[HSE] Cu2Ag(0001) surface (space group No. 151), slab thickness = 13.0 Å (remark: doubtful: it includes the strain energy of another functional's geometry): surface energy per unit area = 1.01 J/m²
[SCC-DFTB (tight binding)] face-centered cubic Ag(311) surface, slab thickness = 12.2 Å: surface energy per unit area = 1.24 J/m²; vs experimental value: Ag (Fm-3m): mean surface energy 1.14 J/m²
[GGA-PBEsol] K2RbI3(010) surface (space group No. 71), slab thickness = 10.7 Å: surface energy per unit area = 0.09 J/m²
[GGA-PBEsol] IrCa4(001) surface (space group No. 141), slab thickness = 4.0 Å: surface energy per unit area = 0.50 J/m²
[r²SCAN+SOC] InTiHfN(10-10) surface (space group No. 164), slab thickness = 8.2 Å (remark: doubtful: it includes the strain energy of another functional's geometry): surface energy per unit area = 2.27 J/m²
[r²SCAN] Bi2Sr2O2Se3(010) surface (space group No. 12), slab thickness = 6.1 Å: surface energy per unit area = 0.86 J/m²
[BLYP+D3(BJ)] Cs2NH5 (space group Cm), (010) surface, 4.4 Å film: surface energy per unit area = 0.23 J/m²
[GGA-PBEsol] Al2Pd5La(100) surface (space group No. 139), slab thickness = 10.4 Å: surface energy per unit area = 1.53 J/m²